DFT results

According to r2SCAN+rVV10, ZnEt2 adsorbed on bare In0.5Ga0.5As(110) (coverage 0.51 per nm², intact) (remark: the alloy is an ordered stand-in) has a deformation energy of the surface of 0.67 eV, a deformation energy of the adsorbate of 2.32 eV, an interaction energy of the deformed adsorbate and surface of -4.17 eV and a nonlocal dispersion term of the adsorption energy of -0.46 eV. At the HSE06 at r2SCAN's lattice level, interstitial C next to interstitial O in 4H-SiC (P63mc) (4H polytype, charge +1, Cs symmetry, local vibrational mode: the 2nd highest of 4, shared by the defect's C and O) shows a harmonic wavenumber of 1122 cm-1.